DFT results

compound; space group; system; method; remark; result
clean (100) surface of silicon with p(2×2) ordering of buckled dimers; -; "surface Si atom (bonded to 3 Si, and to O of the adsorbate; 0.3 Å below the adsorbate-free surface's top heavy atom) beside intact adsorbed Co(CO)3(NO), surface concentration Γ = 0.85 nm⁻²"; r²SCAN on r²SCAN+rVV10 geometries; -; "net Bader charge of the silicon atom in the ground state 0.76 e; Bader atomic charge q(Si) in the core-hole final state, hole charge counted -0.29 e"
amorphous SiO2 with 4.1 Si-CH3 groups/nm²; -; "surface Si atom (bonded to 3 O, and to O of the adsorbate; 1.2 Å below the adsorbate-free surface's top heavy atom) beside reacted RuO4 (turned into CH3O4Ru (with CH3 from the slab, on Si)), surface concentration Γ = 0.69 nm⁻²"; r²SCAN on r²SCAN+rVV10 geometries; "one small patch, and a learned potential made the glass; other products may be lower"; "net Bader charge of the silicon atom in the ground state 3.21 e; Bader atomic charge q(Si) in the core-hole final state, hole charge counted 3.44 e"
sinoite (disilicon dinitride oxide); -; fluorine at the oxygen position (FO), net charge +1 e; r2SCAN; -; net atomic charge from Bader analysis for one Si atom 3.7 Å from the center of the defect 3.13 e
bare NiSi(010), in the setting Pnma, whose b is the shortest axis; -; Si atom (bonded to O and 3 C) of intact adsorbed SiMe3(OMe), coverage 0.89 per nm²; r²SCAN on r²SCAN+rVV10 geometries; "the thin slab distorts; the surface is metastable, as it has a lower form; the hole is probably overscreened in this small cell"; "Bader atomic charge q(Si) in the core-hole final state, hole charge counted 2.11 e; number of electrons gained by the adsorbate on core-hole formation from Bader analysis, which overestimates the charge transfer 0.42"
(2×2)-O_fcc/Ir(111) at θ_O = 0.25; -; "Si atom (bonded to 3 Cl and Si; one of 2 alike) of intact adsorbed Si2Cl6, surface concentration Γ = 0.98 nm⁻²"; r²SCAN on r²SCAN+rVV10 geometries; at best metastable, as a reacted form is lower; "net Bader charge of the silicon atom in the ground state 2.25 e; Bader atomic charge q(Si) in the core-hole final state, hole charge counted 1.32 e; number of electrons gained by the adsorbate on core-hole formation from Bader analysis, which overestimates the charge transfer 0.52; initial-state ΔBE(Si 2p3/2) range across like atoms (max − min) 0.13 eV"
β-Si3N4(0001) termination carrying 6.0 NH2 + 6.0 NH per nm²; -; "Si atom (in Cl2Si; bonded to 2 Cl, and to N of the surface) of the adsorbed product of the step N-SiCl3* + H → N-SiCl2* + HCl (earlier: SiCl4 binds at N-H and loses Cl as HCl), surface concentration Γ = 0.67 nm⁻²"; r²SCAN on r²SCAN+rVV10 geometries; "the product may have lower forms; less sure, as electrons probably drifted into a level that the hole pulls down"; "Bader atomic charge q(Si) in the core-hole final state, hole charge counted 1.87 e; Si local spin moment in the core-ionized state 0.19 Bohr magnetons; number of electrons gained by the adsorbate on core-hole formation from Bader analysis, which overestimates the charge transfer 0.62"
4H-silicon carbide; #186; nitrogen at the carbon position paired with a fluorine interstitial defect (N(C)–F(i)), 4H host, defect of charge 0 at the C site having 4 Si atoms 1.89 Å away; r2SCAN; -; "Si Bader charge (mean of 2 atoms, 1.6 Å from defect centre) 2.79 e; Si Bader charge (mean of 2 atoms, 2.6 Å from defect centre) 2.79 e; C Bader charge (mean of 4 atoms, 2.6 Å from defect centre) -2.68 e; net atomic charge from Bader analysis for one Si atom 2.7 Å from the center of the defect 2.71 e; net atomic charge from Bader analysis for one Si atom 2.8 Å from the center of the defect 2.74 e; net atomic charge from Bader analysis for one C atom 3.5 Å from the center of the defect -2.67 e"
ditantalum nitride; #162; vacancy-mediated migration of silicon, replacing tantalum, with a tantalum-site vacancy as its partner; r2SCAN; -; "Bader charge on Si at the saddle point -0.13 e; Si magnetic moment at the saddle point 0.0 Bohr magnetons; relaxation volume at the saddle point -1.9 Å^3; shortest Si-N interatomic distance at the saddle point 1.94 Å; shortest Si-Ta interatomic distance at the saddle point 2.50 Å"
clean CoSi2(111) surface with Si–Co–Si trilayer termination; -; "surface Si atom (bonded to 3 Co and 3 Si, and to O of the adsorbate; level with the adsorbate-free surface's top heavy atom) beside intact adsorbed Si(OEt)4, surface concentration Γ = 0.91 nm⁻²"; r²SCAN on r²SCAN+rVV10 geometries; -; "net Bader charge of the silicon atom in the ground state 1.00 e; Bader atomic charge q(Si) in the core-hole final state, hole charge counted 0.12 e"
bare Cu(111) slab; -; Si atom (bonded to 4 H, and to 2 Cu of the surface) of intact adsorbed SiH4, surface concentration Γ = 1.14 nm⁻²; r²SCAN on r²SCAN+rVV10 geometries; -; "net Bader charge of the silicon atom in the ground state 2.16 e; Bader atomic charge q(Si) in the core-hole final state, hole charge counted 1.00 e; number of electrons gained by the adsorbate on core-hole formation from Bader analysis, which overestimates the charge transfer 0.97"
bare Si0.5Ge0.5(100) in the p(2×2) buckled-dimer reconstruction; -; "Si atom (in H2ISi; bonded to 2 H and I, and to Ge of the surface) of reacted SiH2I2 (split into H2ISi (on Ge and Si) and I (on Si)), surface concentration Γ = 0.82 nm⁻²"; r²SCAN on r²SCAN+rVV10 geometries; "one random arrangement of the alloy; other products may be lower"; net Bader charge of the silicon atom in the ground state 1.76 e
bare Ru(0001) slab; -; "Si atom (in C3H9Si; bonded to 3 C, and to 3 Ru of the surface) of reacted SiMe3Cl (split into C3H9Si (on Ru) and Cl (on Ru)), surface concentration Γ = 0.99 nm⁻²"; r²SCAN on r²SCAN+rVV10 geometries; other products may be lower; "net Bader charge of the silicon atom in the ground state 2.09 e; Bader atomic charge q(Si) in the core-hole final state, hole charge counted 1.13 e; number of electrons gained by the adsorbate on core-hole formation from Bader analysis, which overestimates the charge transfer 1.03"
bare TiN(100); -; Si atom (bonded to N and 3 C) of intact adsorbed SiMe3(NMe2), coverage 0.86 per nm²; r²SCAN on r²SCAN+rVV10 geometries; the hole is probably overscreened in this small cell; "Bader atomic charge q(Si) in the core-hole final state, hole charge counted 2.03 e; number of electrons gained by the adsorbate on core-hole formation from Bader analysis, which overestimates the charge transfer 0.53"
amorphous Al2O3 with 7.2 OH per nm²; -; Si atom (bonded to N and 3 C) of intact adsorbed trimethyl(pyrrolidino)silane, coverage 0.90 per nm²; r²SCAN on r²SCAN+rVV10 geometries; "one small patch, and a learned potential made the glass; the surface is metastable, as it has a lower form; a bond of the surface opens"; "net Bader charge of the silicon atom in the ground state 2.85 e; Bader atomic charge q(Si) in the core-hole final state, hole charge counted 2.05 e; number of electrons gained by the adsorbate on core-hole formation from Bader analysis, which overestimates the charge transfer 0.10"
bare Mo(110) slab; -; "Si atom (in SiH; bonded to H, and to 4 Mo of the surface) of the adsorbed product of the step SiH2* → SiH* + H* (earlier: SiH4 dissociates at its bond to H, then the fragment gives H to the face), surface concentration Γ = 0.89 nm⁻²"; r²SCAN on r²SCAN+rVV10 geometries; the product may have lower forms; "net Bader charge of the silicon atom in the ground state 0.34 e; Bader atomic charge q(Si) in the core-hole final state, hole charge counted -0.38 e; number of electrons gained by the adsorbate on core-hole formation from Bader analysis, which overestimates the charge transfer 1.38"
clean (110)-oriented NiAl surface; -; Si atom (bonded to H and N, and to 2 Ni of the surface) of intact adsorbed SiH3(NMe2), surface concentration Γ = 1.08 nm⁻²; r²SCAN on r²SCAN+rVV10 geometries; -; "net Bader charge of the silicon atom in the ground state 1.98 e; Bader atomic charge q(Si) in the core-hole final state, hole charge counted 0.89 e; number of electrons gained by the adsorbate on core-hole formation from Bader analysis, which overestimates the charge transfer 1.60"